Compound & Symmetry & Case & Theory & Calculated energy gap [eV] \\
\hline
CuAgRb$_{2}$Te$_{2}$ & P$\bar{6}$m2 & - & vdW-DF-cx & 0.59 \\
GaAlCo$_{2}$Sc & Cmmm & 1/1 SL & HSE06 & 0.00 \\
Ti$_{3}$Zr$_{3}$Sc$_{2}$P$_{4}$ & Pmm2 & 1/1 SL & LAK & 0.00 \\
InFeCrY$_{2}$ & Pmma & 2/2 SL & HSE06 & 0.00 \\